Calculated properties

| Crystal | Symmetry | Case | Functional | Remark | Defect formation enthalpy with the Fermi energy at midgap [eV] |
|---|---|---|---|---|---|
| In2Se2S | I41md, No. 109 | nitrogen substituting for selenium, in the growth regime where the defect forms most readily | r²SCAN+rVV10 with HSE06 band edges | - | 2.96 |
| wurtzite BeTe | - | missing tellurium atom, in the growth regime where the defect forms most readily | r²SCAN with HSE06 band edges | further charges may be stable | 3.90 |
| MgGa4O7 | C2/c, No. 15 | silicon substituting for gallium, 8f (0.15, 0.08, 0.83), growth conditions giving the lowest defect formation energy | r²SCAN with HSE06 band edges | - | -1.23 |
| Cu2CdGeTe2S2 | C2, No. 5 | magnesium substituting for copper, in the growth regime where the defect forms most readily | r²SCAN with HSE06 band edges | - | 0.82 |
| CdPdF6 | R-3, No. 148 | missing fluorine atom, in the growth regime where the defect forms most readily | r²SCAN with HSE06 band edges | - | 1.26 |
| diamond (C) | - | silver at a substitutional site, in the growth regime where the defect forms most readily | r²SCAN with HSE06 band edges | - | 15.04 |
| CoP3 | Im-3, No. 204 | germanium substituting for phosphorus, in the growth regime where the defect forms most readily | r²SCAN with HSE06 band edges | - | -0.02 |
| Ra2SrSe3 | P-3m1, No. 164 | selenium self-interstitial, in the growth regime where the defect forms most readily | r²SCAN+rVV10 with HSE06 band edges | further charges may be stable | 1.40 |
| BaY2Si2O7F2 | P-1, No. 2 | zirconium substituting for yttrium, 2i site, fractional coordinates 0.17, 0.2, 0.62, growth regime where this defect forms most readily | r²SCAN with HSE06 band edges | - | -0.05 |
| La4NiO8 | Cmmm, No. 65 | missing oxygen atom, 4j site, fractional coordinates 0, 0.31, 0.5, in equilibrium with the competing phases the host would decompose into | r²SCAN with HSE06 band edges | further charges may be stable; By its imaginary polar vibration the perfect crystal would distort at 0 K, and these numbers are for the undistorted form | 0.60 |
| GaAl4P5 | Imm2 | Cr on Ga's site, in the growth that favours it most | r²SCAN with HSE06 band edges | - | 1.56 |
| Cd4OS3 | Pmn21, No. 31 | sulfur-on-cadmium antisite, 2a position (0, 0.82, 0.45), optimal growth conditions for forming this defect | r²SCAN with HSE06 band edges | - | 3.77 |
| La3Au3Bi4 | I-43d, No. 220 | hydrogen interstitial, in the growth regime where the defect forms most readily | r²SCAN+rVV10 with HSE06 band edges | further charges may be stable | 1.39 |
| CsK2Ho(PO4)2 | P-3m1, No. 164 | missing oxygen atom, defect at 2d (1/3, 2/3, 0.92), optimal synthesis conditions for its formation | r²SCAN with HSE06 band edges | further charges may be stable | 0.65 |
| BaDy2PdO5 | P4/mbm, No. 127 | missing palladium atom, in the growth regime where the defect forms most readily | r²SCAN with HSE06 band edges | further charges may be stable | 0.72 |
| BiTeI | P21/m | I on Te's site, in equilibrium with the phases into which the crystal would decompose | r²SCAN+rVV10 with HSE06 band edges | - | 0.25 |